DFT results

[r2SCAN] CsPd2F5 in Imma: bulk over shear modulus = 3.06, longitudinal sound speed = 3.27 km/s, transverse sound speed = 1.56 km/s, mean sound speed = 1.75 km/s, Debye temperature = 202 K, minimum lattice thermal conductivity = 0.53 W/(m K)
[r2SCAN] RbScPb in P4/nmm: hole mass (in the ab plane) = 2.1 m_e, hole mass (along c) = 2.8 m_e
[r2SCAN] CaCo2P2 in I4/mmm: interband ε2 (3 eV) = 7.9, interband ε2 (5 eV) = 8.2
[r2SCAN] Ta3O6N in Cm: bulk over shear modulus = 2.58, longitudinal sound speed = 6.42 km/s, transverse sound speed = 3.24 km/s, mean sound speed = 3.63 km/s, Debye temperature = 452 K, minimum lattice thermal conductivity = 1.3 W/(m K)